{"formula": "solid C4H11ClSi (SMILES C[Si](C)(C)CCl)", "case": "molecular crystal, space group Pna21, 4 formula units per primitive cell", "xc": "rev-vdW-DF2", "remark": "this method missed its lab check on differences between like compounds", "vibrational zero-point energy of the vapour relative to the solid [kJ mol⁻¹]": -2.6}
{"formula": "conversion 2 NbOCl3 (solid) → Nb2Cl6O2 (gas)", "case": "P-421m chain phase, primitive cell of 4 formula units", "xc": "rev-vdW-DF2", "remark": "this method missed its lab check on differences between like compounds", "vibrational zero-point energy of the vapour relative to the solid [kJ mol⁻¹]": -2.7}
{"formula": "solid Sc(iPr-guan)3", "case": "crystalline molecular solid, P-1 symmetry, primitive-cell Z = 2", "xc": "rev-vdW-DF2", "remark": "this method missed its lab check on differences between like compounds", "vibrational zero-point energy of the vapour relative to the solid [kJ mol⁻¹]": -3.7}
{"formula": "solid CCl3F3Si (SMILES FC(F)(F)[Si](Cl)(Cl)Cl)", "case": "molecular crystal, space group C2/m, 2 formula units per primitive cell", "xc": "rev-vdW-DF2", "remark": "this method missed its lab check on differences between like compounds", "vibrational zero-point energy of the vapour relative to the solid [kJ mol⁻¹]": -1.6}
{"formula": "the sublimation Al2(C4H7O3)2(Me)4(s) → Al2(C4H7O3)2(Me)4(g) (C4H7O3 has SMILES COC(=O)C(C)[O-])", "case": "molecular crystal, space group P21/c, 2 formula units per primitive cell, hypothetical packing copied from the Ga analogue", "xc": "rev-vdW-DF2", "remark": "this method missed its lab check on differences between like compounds", "vibrational zero-point energy of the vapour relative to the solid [kJ mol⁻¹]": -8.2}
{"formula": "sublimation 1/2 In2(C7H10F6NO2)2(Me)4(s) → InC9F6H16NO2(g) (C7H10F6NO2 has SMILES COCCNCC([O-])(C(F)(F)F)C(F)(F)F)", "case": "crystalline molecular solid, P21/c symmetry, primitive-cell Z = 2", "xc": "rev-vdW-DF2", "remark": "this method missed its lab check on differences between like compounds", "vibrational zero-point energy of the vapour relative to the solid [kJ mol⁻¹]": -6.1}
{"formula": "BiBr3 crystal", "case": "crystalline molecular solid, P21/c symmetry, primitive-cell Z = 4", "xc": "rev-vdW-DF2", "remark": "this method missed its lab check on differences between like compounds; the crystal's bond lengths may be wrong, to judge by measurements", "vibrational zero-point energy of the vapour relative to the solid [kJ mol⁻¹]": -1.6}
{"formula": "solid Zn(C14H28N3OS)2 (C14H28N3OS has SMILES CC(C)N(C(=O)N=C([S-])N(C(C)C)C(C)C)C(C)C)", "case": "molecular crystal, space group P21, 2 formula units per primitive cell", "xc": "rev-vdW-DF2", "remark": "this method missed its lab check on differences between like compounds", "vibrational zero-point energy of the vapour relative to the solid [kJ mol⁻¹]": -3.2}
{"formula": "solid Al(C7H13N2)(Me)2 (C7H13N2 has SMILES CN=C(C)C=C(C)[N-]C)", "case": "molecular crystal, space group Pmmn, 2 formula units per primitive cell", "xc": "rev-vdW-DF2", "remark": "this method missed its lab check on differences between like compounds", "vibrational zero-point energy of the vapour relative to the solid [kJ mol⁻¹]": -4.3}
{"formula": "MoF6 crystal", "case": "molecular solid crystallizing in Pnma with 4 formula units in the primitive cell", "xc": "rev-vdW-DF2", "remark": "this method missed its lab check on differences between like compounds; the volume may be wrong, to judge by measurements", "vibrational zero-point energy of the vapour relative to the solid [kJ mol⁻¹]": -2.3}
{"formula": "sublimation Y2(C4H14NSi2)6(s) → Y2(C4H14NSi2)6(g) (C4H14NSi2 has SMILES C[SiH](C)[N-][SiH](C)C)", "case": "crystalline molecular solid, P-1 symmetry, primitive-cell Z = 2", "xc": "rev-vdW-DF2", "remark": "this method missed its lab check on differences between like compounds", "vibrational zero-point energy of the vapour relative to the solid [kJ mol⁻¹]": -3.1}
{"formula": "solid-to-gas conversion of 1/2 W2Br8S2 into WBr4S", "case": "crystalline molecular solid, P21/c symmetry, primitive-cell Z = 2", "xc": "rev-vdW-DF2", "remark": "this method missed its lab check on differences between like compounds", "vibrational zero-point energy of the vapour relative to the solid [kJ mol⁻¹]": -1.7}